Simulation summary

We ran DFT-r2SCAN on Y2Ir2In (Immm) and found that its wavenumber of the lowest-lying optical phonon at the Brillouin zone centre (negative if imaginary) is 81.40 1/cm.